First-principles data

crystal	case	method	remark	Arrhenius activation energy of the gaseous product's desorption step, 250 °C [eV]	log10 of the desorption rate constant of the gaseous product in s⁻¹ at 250 °C
amorphous SiO2 with 4.1 OH per nm², carrying the product of O-H* + CoCp2 → O-Co(C5H5)* + CpH	reaction Co(C5H5)* + H2 → CoH* + CpH, 1.45 nm² cell, gas at 10 Pa	transition-state theory on rev-vdW-DF2//r2SCAN+rVV10	not checked against measurements; one patch of a glass that a learned potential made; the precursor's own reaction is doubtful; the slab has a lower form	2.32	-3.8
clean amorphous HfO₂	reaction Mo(CO)6 → Mo(CO)5* + CO, 1.19 nm² surface unit cell, gas-phase pressure of 10 Pa	transition-state theory on ωB97M-V//r2SCAN+rVV10	not checked against measurements; one patch of a glass that a learned potential made	0.26	12.0